First-principles data

tetragonal ZrMnAs in No. 139; r2SCAN; nearest neighbours (Mn–As) 2.64 Å; nearest neighbours (Zr–As) 2.76 Å